Calculated properties

Q: What does r2SCAN+rVV10 give for the (011) surface of La6OsI10 (space group P-1) (ending in I over I (out of LaI), I, La (out of LaI), La and La)?
A: The average surface stress (f_xx + f_yy)/2 (positive in tension) is 0.0 N/m.

Task: estimate the DFT-r2SCAN result for the (110) face of BeAs2 (space group C2/c) (top layer 2 As, then BeAs).
Answer: average surface stress (f_xx + f_yy)/2 (positive in tension) 0.4 N/m

Q: What does r2SCAN+rVV10 give for the (0001) face of GdRbSe2 (space group R-3m) (top layer a half layer of Rb, then Se)?
A: The average surface stress (f_xx + f_yy)/2 (positive in tension) is 0.0 N/m.

Task: estimate the DFT-r2SCAN result for the (100) face of AlAuLa (space group Pnma) (top layer Au, then Al).
Answer: average surface stress (f_xx + f_yy)/2 (positive in tension) 0.4 N/m

Q: What does r2SCAN+rVV10 give for the (301) face of tetragonal TlS (space group I4/mcm) (top layer S, then 2 Tl)?
A: The average surface stress (f_xx + f_yy)/2 (positive in tension) is 0.1 N/m.

Task: estimate the DFT-r2SCAN result for the (110) face of In3Pu (space group Pm-3m) (top layer a half layer of In, then PuIn).
Answer: average surface stress (f_xx + f_yy)/2 (positive in tension) 0.4 N/m

Q: What does DFT-r2SCAN give for the (100) face of Pd2CaF11 (space group I4/mcm) (top layer a half layer of CaF, then 2 F) (remark: The work function lies outside the usual range, so it may be wrong)?
A: The average surface stress (f_xx + f_yy)/2 (positive in tension) is 0.3 N/m.

Q: What does DFT-r2SCAN give for the (100) face of Ru2P (space group Pnma) (top layer a half layer of P, then Ru)?
A: The average surface stress (f_xx + f_yy)/2 (positive in tension) is 2.1 N/m.